Computed values

compound & space group & system & method & remark & a_iso(⁶⁷Zn) [MHz] & ⁶⁷Zn anisotropic hyperfine constant b (A∥ = a + 2b) [MHz] \\
\hline
indium gallium zinc oxide InGaZnO4 & P2/m, no. 10 & point defect Fe_Ga, Ga and Zn ordered in rows, charge 0, spin 5/2, about Cs symmetry, nucleus: Zn with 4 O at 1.97 to 2.00 Å, 3.32 Å from the atom with the most spin, mean of 2 alike & r²SCAN on HSE06 geometries & the isotropic part lacks core polarization & 1.43 & 0.28 \\
zinc oxide ZnO & - & point defect As_Zn, charge +2, spin 1/2, about C3v symmetry, nucleus: Zn with 4 O at 1.94 to 2.16 Å, 3.35 Å from the atom with the most spin, mean of 3 alike & r²SCAN on HSE06 geometries & this charge is never the stable one; the isotropic part lacks core polarization & 2.64 & 0.26 \\